Computed values

Pd9Te4 (space group P21/c) / DFT-r2SCAN (remark: metallic, and in good metals electrons carry most of the heat) / K/G: 3.71 / longitudinal elastic wave velocity (v<sub>l</sub>): 3.78 km s⁻¹ / transverse wave speed c<sub>T</sub>: 1.68 km s⁻¹ / v<sub>m</sub>: 1.90 km s⁻¹ / Debye temperature θ<sub>D</sub>: 215 K / theoretical minimum κ<sub>L</sub>: 0.57 W/m-K
CaMnF<sub>6</sub> (space group R-3, rhombohedral) / r2SCAN+U / K/G: 0.88 / longitudinal elastic wave velocity (v<sub>l</sub>): 3.53 km s⁻¹ / transverse wave speed c<sub>T</sub>: 2.38 km s⁻¹ / v<sub>m</sub>: 2.59 km s⁻¹ / Debye temperature θ<sub>D</sub>: 322 K / theoretical minimum κ<sub>L</sub>: 0.80 W/m-K
Y<sub>2</sub>Si<sub>9</sub>B<sub>36</sub>C (space group Cm, monoclinic) / DFT-r2SCAN / K/G: 1.14 / longitudinal elastic wave velocity (v<sub>l</sub>): 11.5 km s⁻¹ / transverse wave speed c<sub>T</sub>: 7.29 km s⁻¹ / v<sub>m</sub>: 8.01 km s⁻¹ / Debye temperature θ<sub>D</sub>: 1103 K / theoretical minimum κ<sub>L</sub>: 3.1 W/m-K
ZrRhB4 (space group Pbam) / DFT-r2SCAN (remark: metallic, and in good metals electrons carry most of the heat) / K/G: 1.83 / longitudinal elastic wave velocity (v<sub>l</sub>): 8.08 km s⁻¹ / transverse wave speed c<sub>T</sub>: 4.54 km s⁻¹ / v<sub>m</sub>: 5.06 km s⁻¹ / Debye temperature θ<sub>D</sub>: 710 K / theoretical minimum κ<sub>L</sub>: 2.1 W/m-K